Simulation summary

TaSi<sub>4</sub>Ge<sub>5</sub> in Cm by DFT-PBE -> N(E) within ~0.2 eV of E<sub>F</sub> 0.441 states/eV per atom